Formula	Space group	Case	Theory	Remark	Theoretical band gap Eg [eV]
LaGdNi4Ga2	P-6m2	-	LDA+U+SOC	-	0.0
Mn3Fe2Ni2	Imm2	under 5 GPa	GGA-PBEsol	doubtful	0.0
Sc3VRu4	R-3m	+0.75% biaxial strain in the (0001) plane	GGA-PBEsol	-	0.0
C2Cl2FNS	P212121	(001) in-plane biaxial strain of +3.6%, no out-of-plane cell relaxation	HSE06+D3	-	5.3